DFT results

According to DFT (r2SCAN), an isolated [111] wire in vacuum, 1.97 nm in diameter, of cubic Ta (space group Im-3m, cubic) (48 atoms per repeat, 300 K, current along the wire, by projection on atomic spheres) (remark: its moments are unsure; another spin state competes; the k-mesh may miscount a channel) has a proportion of the total ballistic conductance G_bal on atoms with reduced coordination of 49.0 %. According to DFT (r2SCAN), a suspended (101)-oriented film, 3.09 nm in thickness, of tetragonal Os2Al3 (space group I4/mmm, tetragonal) (51 atomic layers, both faces Al-terminated and cut 0.59 Å above the next Al layer, 300 K, current along [010], by projection on atomic spheres) (remark: magnetic here, unlike the bulk, perhaps spuriously; functionals differ widely on its moments) has a fraction of the ballistic conductance carried by layer 7 from the top (Al) of 0.4 %, a fraction of the ballistic conductance carried by layer 8 from the top (Os) of 4.3 %, a fraction of the ballistic conductance carried by layer 9 from the top (Os) of 4.0 %, a fraction of the ballistic conductance carried by layer 10 from the top (Al) of 0.4 %, a fraction of the ballistic conductance carried by layer 11 from the top (Al) of 0.2 % and a fraction of the ballistic conductance carried by layer 12 from the top (Al) of 0.4 %. At the DFT (r2SCAN) level, a suspended (110)-oriented film, 2.95 nm in thickness, of tetragonal WSi2 (space group I4/mmm, tetragonal) (13 atomic layers, 300 K, current along [1-1-1], by projection on atomic spheres) shows a proportion of the total ballistic conductance G_bal on the W and Si atoms of plane 1 from the top of 24.9 %, a proportion of the total ballistic conductance G_bal on the W and Si atoms of plane 2 from the top of 6.8 %, a proportion of the total ballistic conductance G_bal on the W and Si atoms of plane 3 from the top of 5.5 %, a proportion of the total ballistic conductance G_bal on the W and Si atoms of plane 4 from the top of 4.6 %, a proportion of the total ballistic conductance G_bal on the W and Si atoms of plane 5 from the top of 3.6 % and a proportion of the total ballistic conductance G_bal on the W and Si atoms of plane 6 from the top of 3.2 %. According to DFT (r2SCAN), a free-standing 3.94 nm thick (0001) film of Ti (space group P63/mmc) (17 atomic layers, 300 K, current along [11-20], by projection on atomic spheres) (remark: magnetic here, unlike the bulk, perhaps spuriously; functionals differ widely on its moments) has a fraction of the ballistic conductance carried by layer 7 from the top of 5.9 %, a fraction of the ballistic conductance carried by layer 8 from the top of 6.0 %, a fraction of the ballistic conductance carried by layer 9 from the top of 6.1 %, a fraction of the ballistic conductance carried by layer 10 from the top of 6.0 %, a fraction of the ballistic conductance carried by layer 11 from the top of 6.0 % and a fraction of the ballistic conductance carried by layer 12 from the top of 6.1 %.